We ran r²SCAN+rVV10 on a 5-layer stack of BN in Ab Ca Ac Ca Ab stacking (sites lettered from the bottom, anions in capitals) (remark: not checked against measurements) and found that its conduction band minimum relative to the vacuum above (at M) is -1.091 eV, its share of the conduction band minimum on layer 1 from the bottom is 7 %, its share of the conduction band minimum on layer 2 from the bottom is 24 %, its share of the conduction band minimum on layer 3 from the bottom is 38 %, its share of the conduction band minimum on layer 4 from the bottom is 24 % and its share of the conduction band minimum on layer 5 from the bottom is 7 %.